Computed values

We ran PET-OMat-S (machine-learned potential) on Mn5Fe3Co4Si4 [P-43m] and found that its formation energy per atom is -0.41 eV atom⁻¹.

We ran hybrid DFT (HSE06) on Sr2Ba4N3H3 [C2/m] and found that its average nearest-neighbor distance around Ba (CN = 6) is 2.842 Å and its average nearest-neighbor distance around Sr (CN = 6) is 2.741 Å.

We ran mBEEF on the (001) IrNbB3 surface [Cmcm] (9.5 Å thin film) (remark: doubtful: it includes the strain energy of another functional's geometry) and found that its γ_surf is 2.55 J/m2.

We ran DFT (r2SCAN) on KGaTe2 [I-42d] and found that its formation energy per atom is -0.81 eV atom⁻¹.

We ran DFT (PBEsol) on Sc2AsTe [P63/mmc] and found that its density of electronic states g(E) within roughly 0.4 eV on either side of the Fermi level is 0.452 states/eV per atom.

We ran PBEsol+DMFT on CoGa2 [I4/mmm] and found that its largest paramagnetic-state d-shell local moment at long times is 0.173 Bohr magnetons, its maximum instantaneous local moment of a d shell is 1.378 Bohr magnetons and its quasiparticle mass enhancement is 1.310.

We ran r2SCAN+SOC on Bi substituting for Pd (9-fold site) in Pd3S [Cmcm] (1 in 24) (remark: doubtful: it includes the strain energy of another functional's geometry) and found that its substitutional energy is 1.20 eV.

When strontium yttrium oxide (SrY2O4) [Fd-3m] is calculated with LAK, the directionally averaged hole effective mass (harmonic mean) is 1.597 m_e.

When the (110) surface of CsKSiH6 [F-43m] (5.7 Å film) is calculated with DFT (PBEsol), the VBM depth below vacuum is 4.17 eV.

When a substitutional cadmium impurity at the indium site in InB4P5 [Imm2] (sublattice concentration 1/5) is calculated with r2SCAN+SOC (remark: doubtful: it includes the strain energy of another functional's geometry), the substitutional energy is -0.18 eV.

We ran hybrid DFT (HSE06) on the (11-20) Rh3Mn2Ge surface [P-3m1] (8.5 Å thin film) and found that its magnetic moment per atom is 1.62 Bohr magnetons per atom.

We ran r2SCAN+D3(BJ) on a two-dimensional crystal of Mo2WS6 [Cm] (1-layer) and found that its CBM effective mass is 0.39 m_e.

We ran hybrid DFT (HSE06) on a neutral missing tellurium atom (site 1 of 2) in CrCsTe2 [R3m] (28-atom host supercell, chemical potentials taken from the elemental phases) (remark: doubtful: it includes the strain energy of another functional's geometry) and found that its energy of formation is 1.85 eV.

When a substitutional vanadium impurity at the palladium site in MoSi2-type PdTi2 (sublattice concentration 1/9) is calculated with GAM, the density of electronic states g(E) within roughly 0.4 eV on either side of the Fermi level is 0.925 states/eV per atom, the spin polarization near E_F is -8.82 %, the total spin moment per cell is 3.366 Bohr magnetons and the highest spin moment of any atom is 1.987 Bohr magnetons.

We ran SevenNet-0 (machine-learned potential) on SnHfGe2O8 [Cmmm] and found that its minimum optical phonon frequency ω_min at the Γ point (imaginary modes negative) is 97.69 cm^-1.

When a neutral missing silicon atom in a sheet of AlPSiS (cell size N_atoms = 48) is calculated with DFT (PBEsol) (remark: doubtful), the VBM depth below vacuum is 5.65 eV.

We ran DFT (r2SCAN) on the (001) Cu2BaS2 surface [Pnma] (5.1 Å thin film) and found that its γ_surf is 0.59 J/m2.

When the (100) AlCuNb surface [I4mm] (7.2 Å thin film) is calculated with DFT (PBEsol), the density of electronic states g(E) within roughly 0.2 eV on either side of the Fermi level is 0.698 states/eV per atom.

We ran DFT (r2SCAN) on Ag2SrGeS4 [I222] and found that its threshold energy for strong absorption (10 per micrometer) is 2.817 eV, its reflectance R at λ = 589 nm is 22.57 %, its index of refraction at 589 nm is 2.810, its extinction coefficient κ (λ = 589 nm) is 0.028, its index of refraction at 193 nm is 2.311 and its extinction coefficient κ (λ = 193 nm) is 1.780.

When the (010) IrSbP surface [P21/c] (12.3 Å thin film) is calculated with DFT (PBEsol), the electron affinity (EA) is 4.77 eV.

We ran r2SCAN+SOC on Hf2As [P-62m] and found that its formation energy per atom is -0.82 eV atom⁻¹.

We ran DFT (r2SCAN) on the (001) HfNiAs2 surface [Pnma] (13.0 Å thin film) and found that its work function φ is 4.85 eV.

We ran MACE-MPA-0 (machine-learned potential) on a neutral missing sulfur atom (site 1 of 3) in Cd6S5Se [C2] (36-atom host supercell, chemical potentials taken from the elemental phases) and found that its energy of formation is 2.57 eV.

When a substitutional niobium impurity at the cadmium site in cadmium indate (CdIn2O4) [I41/amd] (sublattice concentration 1/4) is calculated with DFT (r2SCAN), the substitutional energy is -0.01 eV.